[vdW-DF2] SiPh(OMe)3 adsorbed on bare Mo(110), coverage 0.65 × 10¹⁴ cm⁻², molecular state: shortest bond from adsorbate C to surface Mo = 2.30 Å